Computed values

Within LDA, SrGaSiH (space group P3m1) is found to have a calculated lowest direct band-gap energy E$_{dir}$ of 1.036 eV. Within SG4, B substituting for C (next to 6 Ti) in Ti3TaAl2C2 (space group P3m1) (25% B) is found to have a DOS near E$_F$ (about ±0.4 eV) of 0.479 states/eV per atom. Within vdW-DF2, Sb at the Te position (site 1 of 2) in S2 Se1 Te1 W2 (space group P3m1) (1 of 8 replaced) (remark: doubtful: it includes the strain energy of another functional's geometry) is found to have a substitution energy E$_{sub}$ of 0.82 eV. The (11-20) surface of Ti3NiS6 (space group R-3) (11.5 Å film) was studied in PBEsol, where its E$_{surf}$ equals 0.72 J/m². Cd at the Ga position (site 3 of 4) in ordered GaTe$_{0.5}$Se$_{0.5}$ (space group P-1) (1 of 16 replaced) was studied in HSE06+D3(BJ) (remark: doubtful), where its net μ$_{spin}$ per cell equals 0.500 μ_B and its maximum local spin moment equals 0.064 μ_B. Ti at the vanadium position in B2 Mg2 Rh5 V1 (space group P4/mbm) (1 of 4 replaced) was studied in HSE03 (remark: doubtful), where its net μ$_{spin}$ per cell equals 2.253 μ_B. Within r2SCAN, AgRhF4 (space group C2/c) is found to have a calculated largest gap near E$_F$ of 1.609 eV and a calculated highest occupied to lowest unoccupied eigenvalue gap of 1.609 eV. Within r2SCAN, Ba1 Ca1 O8 Y4 (space group F-43m) is found to have an average volume per atom of 16.7 Å3/atom.